Computed values

Compound & Case & Theory & Bond length from In to the ligand's carboxyl O [Å] & Shortest bond length from In to water [Å] & Longest bond length from In to water [Å] \\
\hline
[In(C2HO4)(H2O)5]²⁺ dissolved in water & octahedral, singlet, ligand bound by 1 carboxyl O, protonated at carboxyl O; ligand, in any protonation state: oxalate & B3LYP-D4/C-PCM with no outer waters & 2.144 & 2.194 & 2.213 \\